Computed values

Within transition-state theory on r2SCAN+rVV10 (no better than guessing on published processes), the initial uptake of bis(ethylcyclopentadienyl)ruthenium after the inhibitor 1-hexyne (100 Pa; a layer with a one-molecule gap in each cell wherever it stays) on bare Ru(0001) versus methylated amorphous SiO2 (a model of SiOCH), with 2.8 Si-CH3 and 1.4 OH per nm² (precursor at 10 Pa) (remark: this method missed its lab check on sticking probabilities; first steps on ideal surfaces, not a film's selectivity; one patch of a glass that a learned potential made; the slab may have a lower form; this approach missed its lab check on selectivity; uptake on Ru(0001) is rough; uptake on SiOCH may be too high) is found to have a log10 of the uptake rate on Ru(0001) over that on SiOCH (250 °C) of -3.6 and a log10 of the uptake rate on Ru(0001) over that on SiOCH (350 °C) of -3.9.